Calculated properties

formula; symmetry; case; method; remark; result
Si(100)-(2×1), with one H on each dimer atom; -; band of the Si-H stretch of SiH bonded to three Si (one mode per cell) at the reacting site before the step Si-H* + Si(nPr)(OMe)3 → Si-Si(nPr)(OMe)2* + MeOH, 1.2 nm² cell; DFT-PBEsol; -; wave number (harmonic) 2095 1/cm
tetragonal (P42/nmc) Hf0.5Zr0.5O2 with Be on 3.12% of the cation sites and compensating vacancies on 1.56% of the O sites; -; clamped to the polar phase's (001) plane at -2% biaxial strain, in its own lowest orientation, one quasi-random Zr16Hf15BeO63 cell; r2SCAN+rVV10; -; "effective CN of Be 3.9; average bond distance of Be to its bonded neighbors 1.659 Å; effective CN of Hf 6.7; average bond distance of Hf to its bonded neighbors 2.124 Å; effective CN of Zr 6.7; average bond distance of Zr to its bonded neighbors 2.138 Å"
gas-phase reaction Rh(acac)3 → Rh(acac)2(CH3) + CH3C(O)CHCO; -; acac: acetylacetonate; PBE0-D3(BJ); a bond opens before this saddle, over an unknown barrier; "magnitude of the imaginary frequency at the transition state 316 1/cm; d(C–C) at the saddle point for the bond being cleaved 2.073 Å; stretched Rh-O bond length in the TS geometry (bond breaking) 3.416 Å; d_TS(Rh-C), forming bond 2.206 Å"
Al vacancy on Al-terminated L12 Al3Zr(110); -; ideal surface with the energetically preferred termination; RPBE; not checked against measurements; effective formation energy (stoichiometric bulk reference, 300 °C) 0.28 eV
copper dialuminide (CuAl2); I4/mcm, No. 140; Pt impurity, chemical-potential range limited by precipitation of the pure elements or by vacancies forming spontaneously, without other compounds as competing phases; optB86b-vdW on r2SCAN geometries; "the same calculation in r2SCAN missed its lab check; this route is in doubt"; "equilibrium E_a for Al-vacancy-assisted diffusion from the ground-state site, Cu-rich 2.40 eV; Q (V_Al mechanism, equilibrium, Al-rich, from the most stable site) 3.35 eV"
Al(C2H5)F* fragmentation step giving AlF* + C2H5* on a NiAl(110) slab with an Al/Ni mixed termination; -; -; harmonic transition-state theory on rev-vdW-DF2; "this method missed its lab check on barriers; the saddle has no imaginary mode on a rigid slab"; "log10 of the forward rate constant in s⁻¹ at 200 °C 3.5; log10 of the forward rate constant in s⁻¹ at 300 °C 5.1; log10 of the forward rate constant in s⁻¹ at 400 °C 6.2; log10 k_b (s⁻¹ per site, unit coverages) at 300 °C 11.1"
niobium disilicide (NbSi2); P6222, No. 180; missing niobium atom (VNb); r2SCAN + dilute-defect thermodynamics; not checked against measurements; low-T effective defect formation energy, E_f^eff, for the on-stoichiometry crystal 2.37 eV
6-cation-layer unsupported (101) slab of polar Pmn2_1 HfO2; -; indexed on a 3.4 × 5.1 × 3.8 Å cell, 1×2 cell, with 1 × (O²⁻ added on the positive face and O²⁻ taken off on the negative face) per 52 Å² cell; one-shot HSE06 on r2SCAN+rVV10 orbitals and geometries; not checked against measurements; ΔE_bulk of the parent phase relative to the m-phase (P21/c) 136.2 meV per cation